Simulation summary

pyridine adsorbed on Ge(100)-(2×1), with one H on each dimer atom, 0.78 intact molecules per nm² by r²SCAN+rVV10 → net Bader charge on the adsorbate 0.00 e, vacuum level shift on adsorption -0.73 eV
a-LaAlO3, reaction La-O + NH3 → La-NH2 + H-O of one molecule with one La-O bond, attack at La in 7-fold O coordination, breaking a typical 2.59 Å bond to O, which has 1 Al and 3 La nearest neighbors and bond angles of 92°, 99° and 102° with that bond by r²SCAN on r²SCAN+rVV10 geometries (remark: barely checked against measurements; a learned potential made the glass; other bonds change too; probably about 0.2 eV too low, to judge by coupled cluster on molecules; the search is unsure in glasses with a metal; a higher saddle may lie on the way) → transition-state energy (relative to the free gas and the empty glass) 2.18 eV, activation barrier (from the molecule's lowest state beside the bond) 1.65 eV
alpha-Al2O3 [R-3c], F on O's site, charge 0, spin 1/2, about C2 symmetry, nucleus: O with 4 Al at 1.86 to 1.99 Å, 1.89 Å from the atom with the most spin, mean of 2 alike by DD-PBE0 on HSE06 geometries (remark: this charge is never the stable one) → isotropic ¹⁷O hyperfine coupling a -39.2 MHz, axial ¹⁷O hyperfine coupling b (A∥ = a + 2b) -2.05 MHz, quadrupole coupling eQVzz/h of ¹⁷O 2.38 MHz, net spin on the atom (in its Voronoi cell) 0.019 electrons
hydrogen-covered 4H-SiC(11-20), reaction SiHCl(g) + H* → SiH2Cl* (insertion in a surface bond) at a surface Si atom, slab model with a 1.07 nm² lateral cell by r²SCAN+rVV10 → zero-point correction to the activation barrier (from the adsorbed state) -0.01 eV, zero-point correction to the transition-state energy (relative to the separated reactants) 0.04 eV, zero-point correction to the adsorption energy before reaction 0.05 eV, zero-point correction to the reaction energy (from the separated reactants to the product) 0.09 eV
monoclinic HfO2 [P21/c], Zr on Hf's site next to a vacancy of O, on the O site with 3 Hf neighbours at a mean 2.08 Å, net spin 0 μB at charge +2 and 1 μB at charge +1 by HSE06 → transition level above valence band (+2/+1) 3.60 eV, transition level below conduction band (+2/+1) 2.12 eV
clean TiN (100) facet, reaction Et2S → C2H5S* + C2H5* (Et2S = diethyl sulfide), 1.16 nm² of surface per supercell by rev-vdW-DF2//r²SCAN+rVV10 (remark: r2SCAN+rVV10 missed its lab check on barriers) → activation barrier (from the adsorbed state) 1.16 eV, transition-state energy (relative to the separated reactants) 0.22 eV
tetragonal (P42/nmc) ZrO2:Gd,F with Gd at a cation-site fraction of 12.5% and F at an anion-site fraction of 6.25%, relaxed lattice parameters and positions (zero stress), one Zr28Gd4O60F4 SQS, no configurational averaging by HSE06 (remark: not checked against measurements; the tetragonal cell is distorted, and is tetragonal only on average; 4f levels left out) → calculated band gap (counting any defect levels) 5.7 eV
cubic BN, P interstitial defect (P_i), defect charge +1, concentration 1e20 cm⁻³, carrier-phonon scattering not included by r²SCAN + T-matrix and Boltzmann transport (remark: this method missed its lab check on dopants that give free carriers; the defect's scattering is probably a little low) → lattice thermal conductivity at 300 K (with only the defect's force-constant change, as if it had no mass) 283 W/(m K)
fragmentation Ta(HBr)(NH2)Br2(a) → Ta(NH2)Br2(a) + HBr(a) on (10-11)-oriented ε-TaN with nitrogen termination by rev-vdW-DF2 (remark: this method puts whole depositions too far uphill) → reaction energy (each species adsorbed separately) -0.49 eV
trimethyl(pyrrolidino)silane adsorbed on bare W(110), coverage 0.88 per nm², intact by r²SCAN+rVV10 → deformation energy of the surface 0.15 eV, deformation energy of the adsorbate 0.44 eV, interaction energy of the deformed adsorbate and surface -1.97 eV, nonlocal dispersion term of the adsorption energy -0.86 eV
gas-phase reaction SnH3Et → SnH4 + C2H4 by ωB97M-V//PBE0-D3(BJ) (remark: not checked against measurements) → reaction enthalpy at 298 K 103.4 kJ/mol, Gibbs energy of reaction at 298 K and 1 bar 67 kJ/mol, Gibbs energy of reaction at 500 K and 1 bar 41 kJ/mol, Gibbs energy of reaction at 700 K and 1 bar 16 kJ/mol
cubic O3Sc2 [Ia-3], O vacancy next to an O vacancy (VO–VO), most stable geometry for each charge state by DD-r²SCAN (remark: not checked against measurements) → relaxation volume (charge +1, Fermi level at the valence band top) 0.6 Å³, relaxation volume (charge +1, Fermi level at the conduction band bottom) 2.0 Å³
amorphous InGaZnO4 of low density (4.75 g/cm³), O atom (bonded to 1 Ga and 3 Zn; 2.98 Å from the defect) at an O vacancy (charge 0; the missing O was bonded to 1 In, 1 Ga and 1 Zn; nearest metals In at 1.5 Å, Zn at 1.7 Å, Ga at 2.7 Å, Zn at 2.9 Å and Zn at 3.5 Å) by HSE06 on r²SCAN geometries (remark: such values missed their lab check; a learned potential made the glass; includes a lasting rearrangement of the glass) → quadrupole coupling C_Q of ¹⁷O 2.52 MHz
normal-density amorphous SiO2 generated by bond switching, reaction Si-O + HF → Si-F + H-O of one molecule with one Si-O bond, at the TS for cleavage of one typical Si–O bond (length 1.63 Å, Si–O–Si angle 130°, Si center bound to 4 O, departing O to 2 Si) by r²SCAN+rVV10 (remark: the glass is a bond-switching model) → imaginary wavenumber with the rest of the glass held still 421 cm-1, distance from the attacked Si to the leaving O 1.81 Å, distance from the attacked Si to the molecule's F 1.98 Å, distance from the molecule's F to the transferred H 1.09 Å, distance from the leaving O to the transferred H 1.29 Å
Cl adatom defect on a suspended 1T-HfS2 monolayer by rev-vdW-DF2 (remark: not checked against measurements) → binding energy of the free neutral atom to the sheet (positive if bound) 0.93 eV
antipolar orthorhombic (Pbca) ZrO2 with Y on 12.5% of the cation sites and Ta on 12.5% of the cation sites, stress-free, one quasi-random Zr24Y4Ta4O64 cell by r2SCAN (remark: not checked against measurements) → shortest edge of the pseudocubic cell 5.059 Å, middle edge of the pseudocubic cell 5.114 Å, longest edge of the pseudocubic cell 5.271 Å